First-principles data

[PET-OMat-S (machine-learned potential)] Ti₂Pt₂GeSi in R3m, rhombohedral: elastic stiffness constant C44 = 55.88 GPa, Poisson's ratio νH in the Hill approximation = 0.325, longitudinal wave speed cL in a polycrystal = 5.106 km s⁻¹, transverse wave speed cT in a polycrystalline solid = 2.599 km s⁻¹, Debye temperature derived from elastic moduli = 334.1 K
[PBEsol] Pb₂GeSn in Pmm2, orthorhombic: near-Fermi-level density of states (DOS, window half-width ≈ 0.4 eV) = 0.233 states/eV per atom
[PBEsol] Al₃GaP₃As in Amm2, orthorhombic: average nearest-neighbor distance around Al (CN = 4) = 2.388 Å
[LDA] ZnTlGaO₄ in R3m, rhombohedral, neutral Tl vacancy defect, 28-atom supercell, elemental reference states (remark: doubtful: it includes the strain energy of another functional's geometry): formation energy E_f = 6.84 eV
[HSE06] Al₃P₂As, (100)-cut slab, approx. thickness: 8 Å, orientation: {110} (parent cubic basis), substitution: N for outermost As: CBM depth below vacuum = 3.67 eV
[PBE] aluminum nitride in Fm3̄m, cubic, (001) surface plane, film thickness 4.0 Å: VBM depth below vacuum = 4.94 eV [lab value: AlN (P63mc): ionisation energy 9.5 eV (air-exposed epitaxial film, unchanged after sputter and anneal, synchrotron ARUPS)]
[r²SCAN] ditungsten boride in I4/mcm, tetragonal, neutral interstitial N, -2% biaxial (001) strain, 24-atom supercell, B-rich conditions: formation energy E_f = 2.79 eV
[PBEsol] antifluorite potassium oxide in Fm3̄m, cubic, neutral interstitial Cu, supercell of 48 atoms: M_tot per cell = 1 Bohr magnetons, largest on-site spin moment = 0.130 Bohr magnetons